Calculated properties

Cu4Rh2NiAl7 (C2/m) was studied in HISS, where its theoretical bandgap equals 0.00 eV. TiCo7 (Fm-3m) (biaxially strained by -2.25% in the (001) plane) was studied in r2SCAN (remark: doubtful), where its D(E) averaged from about 0.2 eV below to about 0.2 eV above EF equals 0.689 states/eV per atom, its spin polarization near the Fermi level equals -75.93 % and its largest local spin magnetic moment μ_spin equals 2.079 Bohr magnetons. Within MACE-MPA-0 (machine-learned potential), Hg4SSeTe2 (I-4) is found to have an arithmetic mean of the Voigt and Reuss shear moduli of 13.19 GPa, a Hill-averaged Young's modulus of 35.37 GPa, a stiffness matrix element C11 of 46.74 GPa, a stiffness matrix element C12 of 31.94 GPa, a stiffness matrix element C13 of 32.18 GPa and a stiffness matrix element C33 of 47.25 GPa. InCuSb (F-43m) was studied in SevenNet-0 (machine-learned potential), where its V/N equals 22.7 Å3/atom. GeIn4STe6 (P-3m1) (biaxially strained by -1% in the (0001) plane) was studied in rev-vdW-DF2, where its D(E) averaged from about 0.4 eV below to about 0.4 eV above EF equals 0.400 states/eV per atom, its strain energy equals 1.041 meV per atom and its mean in-plane normal stress in the tension-positive convention equals -0.564 GPa. MnFe5GeGa (Amm2) ([010] axis strained by +1.5%, remaining dimensions unchanged) was studied in r2SCAN, where its net magnetization equals 1.81 μB/atom. Within MACE-MPA-0 (machine-learned potential), Ti4Ni2Si3Ge (Amm2) is found to have a lowest Γ-point phonon frequency excluding acoustic modes (imaginary reported as negative) of 109.1 cm-1. LiAu2Al (Fm-3m) was studied in PBEsol, where its stiffness matrix element C44 equals 65.09 GPa, its νH equals 0.343, its polycrystalline longitudinal elastic wave velocity vl equals 3.738 km s⁻¹, its polycrystalline transverse sound velocity equals 1.826 km s⁻¹ and its θD from elastic constants equals 246.9 K.